Computed values

* Pb3Mg3P2TeO14 [P321, #150]: r2SCAN lattice constant a 8.424 Å, lattice constant c 5.218 Å; vs experimental value: a = 8.401, c = 5.213 Å (trigonal, polycrystal)
* VY2AsO8 [I-4m2, #119]: HSE06 lattice constant a 7.097 Å, lattice constant c 6.284 Å, density 4.530 g/cm³, mean distance to the nearest neighbour 1.796 Å
* ordered W0.75Mo0.25Si2 [Cmmm, #65]: r2SCAN lattice constant a 6.426 Å, lattice constant b 15.61 Å, lattice constant c 3.211 Å
* Sb2S2Se [R3m], Cl substituting for Se, 1 in 7: r²SCAN+D3(BJ) lattice constant a 3.978 Å, lattice constant c 28.13 Å, mean distance from the doped site to its 3 nearest neighbours 2.986 Å, change in volume per atom 2.523 %